With r2SCAN, we obtain for the (110) surface plane of Mg-Ni compound MgNi (space group #221) a surface energy of 1.31 J/m².
With r2SCAN, we obtain for the (11-20) surface plane of Er-Hg compound ErHg3 (space group #194) (remark: perhaps lowered by a distortion) a surface energy of 0.72 J/m².
With r2SCAN, we obtain for the (103) surface plane of calcium rhodium phosphide CaRh2P2 (space group #139) a surface energy of 0.83 J/m².
With r2SCAN, we obtain for the (118) surface plane of Zr-Cu-Al compound ZrCuAl4 (space group #139) a surface energy of 1.31 J/m².
With r2SCAN, we obtain for the (331) surface plane of magnesium iridium oxide MgIr2O4 (space group #227) a surface energy of 1.44 J/m².
Calculations on the (0001) surface plane of nickel beryllium phosphide Ni4Be4P (space group #160) (NM calculation) with PBEsol yield a surface energy of 1.84 J/m².
Calculations on a (01-12)-oriented calcite-type BO3Sc surface with r2SCAN+rVV10 yield a surface energy of 1.32 J/m².
With r2SCAN, we obtain for the (100) surface of Be3SiP2Se2 (space group P-4m2) (remark: may be polar) a surface energy of 0.96 J/m².
With r2SCAN+rVV10, we obtain for the (210) surface of Nb3Ag (space group Pm-3n) a surface energy of 2.48 J/m².
With r2SCAN, we obtain for a (105)-oriented NOTi3 surface (space group #44) a surface energy of 1.82 J/m².
Calculations on the (001) surface of ReRu2Al3Ge2 (space group P4mm) with r2SCAN yield a surface energy of 1.75 J/m².
Calculations on the (0001) surface of Fe5AlS8 (space group R-3m) with r2SCAN yield a surface energy of 0.44 J/m².